Computed values

amorphous Al2O3 with one added La atom, charge +3, Fermi level at mid-gap, mean over cells' lowest sites / PBEsol on r2SCAN geometries (remark: not checked against measurements; a learned potential made the glass; the glass settled further in some cells) / solution energy with respect to elemental bulk La -3.07 eV / insertion energy relative to an isolated La atom -7.82 eV
bare Cu(111), reaction iPrOH → C3H7O* + H* (by C-H scission; iPrOH = isopropanol), 0.88 nm² cell / r2SCAN+rVV10 (remark: not checked against measurements) / ΔE_rxn (separated reactants → adsorbed products, surface annealed) 0.12 eV
gold (Fm-3m), (111) ISF / RPBE on r2SCAN geometries / planar fault energy 25.1 mJ/m²
amorphous In-Ga-Zn oxide (In:Ga:Zn = 5:1:3), O atom (bonded to 1 In, 1 Ga and 2 Zn; 2.97 Å from the defect) at an O vacancy (charge +2; the missing O was bonded to 1 Ga and 2 Zn; nearest metals Zn at 2.4 Å, Ga at 2.5 Å, Zn at 2.7 Å, Zn at 3.0 Å and Zn at 3.4 Å) / LAK on r2SCAN geometries (remark: such values missed their lab check; a learned potential made the glass; includes a lasting rearrangement of the glass) / electric quadrupole coupling constant C_Q of the O-17 nucleus -1.89 MHz
diamond cubic elemental silicon (Fd-3m), (H_i + C_i) complex, net spin 0 μB at charge +1 and 1 μB at charge 0 / DD-r2SCAN / configuration coordinate displacement ΔQ for the +1/0 transition 1.92 amu^½ Å / max. atomic displacement, +1/0 0.33 angstrom
dissociative electron attachment to gas-phase PdOBr yielding O⁻ and PdBr / ωB97M-V//ωB97X-D3(BJ) (remark: not checked against measurements; unsure, as CCSD(T) disagrees) / thermochemical threshold E_th(0 K) 0.67 eV
amorphous-phase InGaZnO4, O atom (neighbours Zn at 1.95 Å (which has 4 O), Ga at 1.95 Å (5 O), In at 2.15 Å (5 O), Zn at 2.22 Å (4 O); 2.44 Å from the defect) at interstitial H (charge 0; as H on metal; nearest metals Zn at 1.6 Å, In at 2.0 Å, Zn at 2.5 Å, Zn at 2.7 Å and Ga at 3.0 Å) / LAK on r2SCAN geometries (remark: a learned potential made the glass; the structure isn't a minimum in HSE06; this form is never the stable one in HSE06) / integrated s spin density within the atom's PAW sphere 0.004 electrons / p component of the local spin magnetization in the PAW sphere 0.093 electrons
bare Mo(211), recoil ejection of Mo from the surface, kick along the outward normal to the Mo atom, which has 8 Mo-Mo bonds to the surface and is outermost, 0.97 nm² cell at 0 K / DFT (r2SCAN) / mean length of its Mo-Mo bonds to the surface (before the kick) 2.79 Å / q(Mo) of the kicked atom (Bader partitioning, before recoil) -0.14 e / mean partial charge from Bader analysis on the molybdenum attached to it before momentum transfer 0.02 e